Simulation summary

* gamma′-Pt3Al: HSE06 volume 14.6 Å3/atom
* TcPtO4 (P21/c): r2SCAN density of states within about 0.4 eV of the Fermi energy 0.465 states/eV per atom
* tetragonal LaPtInGa2 (P4/nmm, No. 129): r2SCAN volume 21.6 Å3/atom
* tetragonal AgGaTe2 (I-42d, No. 122), point defect Li_Ag, on 1 of 8 sublattice sites: r2SCAN+rVV10 substitution energy -1.67 eV
* spinel ZnGa2O4 (Fd-3m): WC calculated width of the largest electronic gap close to EF 2.528 eV, calculated ε(lowest unoccupied) − ε(highest occupied) 2.528 eV
* TiV2Ru (F-43m): r2SCAN E_form -0.31 eV atom⁻¹
* orthorhombic LaGaSe2 (Pmn21, No. 31), neutral point defect H_i, 32-atom supercell, referenced to the pure elements: TM (remark: doubtful: it includes the strain energy of another functional's geometry) E_form 0.82 eV
* cubic LaYPdCu (F-43m, No. 216), point defect Ag_Cu, on 1 of 8 sublattice sites: optPBE-vdW density of states within about 0.4 eV of the Fermi energy 0.807 states/eV per atom